Formula; Symmetry; Case; Method; Result; measured
312 MAX phase C₂GeTi₃; -; at 3 GPa; DFT (r2SCAN); "unit cell dimension a 3.074 Å; unit cell dimension c 17.72 Å; crystal density 5.503 g/cm^3; avg. NN distance r_NN 2.205 Å; shortest Ge–X distance (X in the first shell) 2.727 Å; maximum distance from Ge to its first-shell neighbors 3.074 Å"; "C2GeTi3 (P63/mmc) at ambient pressure: density = 5.55 g/cm³; C2GeTi3 (Ti3SiC2 type, P63/mmc) at ambient pressure: a = 3.077, c = 17.76 Å"
W3C; Pnma; -0.8% biaxial strain in the (010) plane; DFT (r2SCAN); "unit cell dimension a 5.509 Å; cell parameter along the b axis 7.609 Å; unit cell dimension c 4.939 Å; crystal density 18.08 g/cm^3; avg. NN distance r_NN 2.167 Å; shortest W–X distance (X in the first shell) 2.155 Å"; -
monoclinic AlAs₂GaIn₄Sb₄; Cm, #8; +0.5% biaxial strain in the (010) plane; DFT (PBEsol); "unit cell dimension a 7.671 Å; cell parameter along the b axis 13.24 Å; unit cell dimension c 7.673 Å; crystal density 5.401 g/cm^3; avg. NN distance r_NN 2.618 Å; shortest Al–X distance (X in the first shell) 2.551 Å"; -
tetragonal Co₂GeSi; P4/mmm, #123; +1% uniaxial strain along [110]; DFT (PBEsol); "unit cell dimension a 4.010 Å; unit cell dimension c 2.805 Å; crystal density 8.048 g/cm^3; avg. NN distance r_NN 2.447 Å; shortest Co–X distance (X in the first shell) 2.447 Å; maximum distance from Co to its first-shell neighbors 2.447 Å"; -
tetragonal Ba₂O₆SnZr; P4/mmm, #123; at 10 GPa; DFT (PBE); "unit cell dimension a 4.138 Å; unit cell dimension c 8.212 Å; crystal density 6.857 g/cm^3; avg. NN distance r_NN 2.225 Å; Sn-site bond length averaged over the 6 nearest neighbours 2.058 Å"; -
orthorhombic O₅Ta₂; Pbam, #55; -; DFT (PBEsol); "unit cell dimension a 5.703 Å; cell parameter along the b axis 11.96 Å; unit cell dimension c 3.572 Å; crystal density 6.024 g/cm^3; avg. NN distance r_NN 1.864 Å; minimum distance from Ta to any other atom 1.821 Å"; O5Ta2 (β (orthorhombic)): density = 8.18 g/cm³ (296 K)
AuAg3In; R3m; -; DFT (r2SCAN); "unit cell dimension a 3.023 Å; unit cell dimension c 35.31 Å; crystal density 11.33 g/cm^3; avg. NN distance r_NN 2.900 Å; shortest Ag–X distance (X in the first shell) 2.868 Å; maximum distance from Ag to its first-shell neighbors 3.023 Å"; -
TaSiC2; P3m1; -1.5% uniaxial strain along [11-20]; DFT (LDA); "unit cell dimension a 3.179 Å; unit cell dimension c 16.44 Å; crystal density 8.143 g/cm^3; avg. NN distance r_NN 1.944 Å; shortest Ta–X distance (X in the first shell) 2.021 Å; maximum distance from Ta to its first-shell neighbors 2.140 Å"; -
rhombohedral CoFeSi₄; R3̄m, #166; at 15 GPa; DFT (PBEsol); "unit cell dimension a 3.695 Å; unit cell dimension c 18.09 Å; crystal density 5.290 g/cm^3; avg. NN distance r_NN 2.261 Å; shortest Si–X distance (X in the first shell) 2.260 Å; maximum distance from Si to its first-shell neighbors 2.267 Å"; -
tetragonal In₃PSb₂; I4/mmm, #139; -; DFT (PBE); "unit cell dimension a 4.214 Å; unit cell dimension c 17.97 Å; crystal density 6.442 g/cm^3; avg. NN distance r_NN 2.846 Å; shortest P–X distance (X in the first shell) 2.698 Å; maximum distance from P to its first-shell neighbors 2.980 Å"; -
rhombohedral NbTi; R3̄m, #166; -; DFT (PBE); "unit cell dimension a 2.945 Å; unit cell dimension c 14.36 Å; crystal density 6.499 g/cm^3; avg. NN distance r_NN 2.936 Å; shortest Ti–X distance (X in the first shell) 2.936 Å; maximum distance from Ti to its first-shell neighbors 2.945 Å"; -
trigonal Mo₃S₄Se₄W; P3m1, #156; +3% uniaxial strain along [11-20]; PBE+D3(BJ); "unit cell dimension a 3.220 Å; unit cell dimension c 24.74 Å; crystal density 6.725 g/cm^3; avg. NN distance r_NN 2.448 Å; shortest Mo–X distance (X in the first shell) 2.397 Å; maximum distance from Mo to its first-shell neighbors 2.538 Å"; -
orthorhombic CdCoF₄; Cmmm, #65; no spin; DFT (PBEsol); "unit cell dimension a 6.790 Å; cell parameter along the b axis 6.810 Å; unit cell dimension c 3.285 Å; crystal density 5.407 g/cm^3; avg. NN distance r_NN 1.987 Å"; -
trigonal GeSeSn₂Te₂; P3m1, #156; -; DFT (PBEsol); "unit cell dimension a 4.264 Å; unit cell dimension c 10.63 Å; crystal density 6.392 g/cm^3; avg. NN distance r_NN 2.930 Å; shortest Te–X distance (X in the first shell) 2.884 Å; maximum distance from Te to its first-shell neighbors 3.230 Å"; -
rhombohedral Al₅As₂P₃; R3m, #160; +2% uniaxial strain along [0001]; DFT (PBE); "unit cell dimension a 3.941 Å; unit cell dimension c 49.43 Å; crystal density 2.830 g/cm^3; avg. NN distance r_NN 2.424 Å; shortest As–X distance (X in the first shell) 2.450 Å; maximum distance from As to its first-shell neighbors 2.505 Å"; -
rhombohedral AsAuISb; R3m, #160; -; DFT (PBEsol); "unit cell dimension a 3.941 Å; unit cell dimension c 23.39 Å; crystal density 8.243 g/cm^3; avg. NN distance r_NN 2.824 Å"; -